Simulation summary

We ran DD-r2SCAN + one-dimensional multiphonon theory with HSE06 coupling on O_i-V_Si in zinc-blende SiGe (F-43m, #216) (an ordered alloy, net spin 1 μB at charge -1 and 0 μB at charge -2) (remark: the same atoms are lower as another defect; such values missed their lab check badly, and real capture can be far faster) and found that its electron trapping cross-section at room temperature, direct multiphonon mechanism, trap charge -1 before capture is 2.2e-16 cm².

When the reaction H2O(g) → O(surface) + H2(g) on Ge(100)-(2×1), with one H on each dimer atom, after adsorbing 3.1 O per nm² (1.28 nm² cell) is calculated with HSE06//r2SCAN+rVV10 (remark: r2SCAN+rVV10 missed its lab check on metals; a rebuilt layer, which a real surface needn't reach), the average reaction energy from zero to this coverage is 0.05 eV.

When NH3 on Ru(0001) with 6.9 preadsorbed CH3 per nm² (1.02 nm² cell) is calculated with rev-vdW-DF2 (remark: this method missed its lab check on clean surfaces), the adsorbate binding energy (negative = attractive) is -0.80 eV and the E_ads − E_ads(clean surface), positive if weaker is 0.38 eV.

When the reaction O-H* + MoO2Cl2 → O-MoO2Cl* + HCl (first ligand exchange) on hydroxylated wurtzite ZnO(10-10), with 3.0 terminal OH, 3.0 bridging OH and 3.0 H2O per nm² (1.34 nm² cell) is calculated with r2SCAN+rVV10 (remark: not checked against measurements), the net energy change from isolated reactants to isolated products at the most favorable site examined is -0.68 eV.

When interstitial H in Ga3AlP4 (P-43m) (an ordered alloy) is calculated with DD-RSH-CAM, the nearest-neighbour H–P distance, charge state +1 is 1.42 Å and the nearest-neighbour H–Al distance, charge state -1 is 1.75 Å.

We ran r2SCAN with a full core hole on an O atom (neighbours In at 2.09 Å (which has 5 O), In at 2.15 Å (7 O), Zn at 2.17 Å (5 O), In at 2.18 Å (5 O)) in amorphous oxide with a metal composition of In:Ga:Zn = 3:1:2 (defect-free, quenched sample 7, 1 eV broadening, energy scale calibrated to ZnO's measured peak) (remark: not checked against measurements; a learned potential made the glass) and found that its cross section at the 1st of 2 maxima in the O K-edge NEXAFS spectrum is 1.26 Mb and its O K-edge absorption cross section at the 2nd of 2 peaks is 0.83 Mb.

We ran CCSD(T)//ωB97X-D3(BJ) on the gas-phase dissociative ionization e⁻ + ZnMe(tBu) → Zn(tBu) + CH3⁺ + 2 e⁻ (remark: not checked against measurements) and found that its thermochemical threshold at 0 K is 12.84 eV.

When V_O-Ca_Al in α-Al2O3 (R-3c, #167) (charge 0, spin 1/2, about C1 symmetry) is calculated with r2SCAN on HSE06 geometries, the net spin magnetization summed over all Al sites is 0.52 electrons, the net spin magnetization summed over all Ca sites is 0.18 electrons and the net spin magnetization summed over all O sites is 0.29 electrons.